Computed values

formula & symmetry & case & method & result \\
\hline
monoclinic Hf2ZrCN2 & C2, no. 5 & +2.4% biaxial strain in the (001) plane & r2SCAN+rVV10 & electronic density of states near the Fermi level (within about 0.4 eV) 0.266 states/eV per atom \\
tetragonal Ba2TiNbO6 & P4/mmm, no. 123 & - & DFT-PBEsol & formation enthalpy -3.1 eV per atom \\
rhombohedral YInN2 & R-3m, no. 166 & - & PET-MAD-S 1.6 (machine-learned potential) & wavenumber of the lowest-lying optical phonon at the Brillouin zone centre (negative if imaginary) 118.0 cm⁻¹ \\
orthorhombic PbSnSbCl & Amm2, no. 38 & - & DFT (LDA) & electronic density of states near the Fermi level (within about 0.2 eV) 0.340 states/eV per atom; Fermi-surface average of vF 6.838 10⁵ m/s \\